First-principles data

Zn<sub>6</sub>GaAl<sub>5</sub> in No. 65 | DFT-r2SCAN | width of the hyperbolic frequency range: 0.00 eV | mean interband ε″ (800–2500 nm): 22